First-principles data

Within r2SCAN, La$_{5}$Sn$_{3}$Se [P6$_{3}$/mcm, hexagonal] is found to have a magnetization of 0.039 T and a degree of spin polarisation at the Fermi energy of 76 %.
Within r2SCAN, ScRhAu$_{4}$ [C2/m, monoclinic] is found to have a formation energy of -0.41 eV per atom.
ScMn$_{2}$BC [Cmcm, orthorhombic] was studied in r2SCAN, where its elastic constant C$_{11}$ equals 286 GPa, its elastic constant C$_{12}$ equals 125 GPa, its elastic constant C$_{13}$ equals 116 GPa, its elastic constant C$_{22}$ equals 293 GPa, its elastic constant C$_{23}$ equals 55.7 GPa and its elastic constant C$_{33}$ equals 364 GPa.
Within r2SCAN+rVV10, C$_{15}$H$_{12}$BrFN$_{2}$O$_{4}$ [P1, triclinic] is found to have a shear modulus of 5.7 GPa, a Young's modulus E of 14.9 GPa, a Poisson's ratio ν of 0.31, a ρ of 1.80 g/cc, a bulk modulus under hydrostatic loading of 12.7 GPa and a universal elastic anisotropy index of 1.7.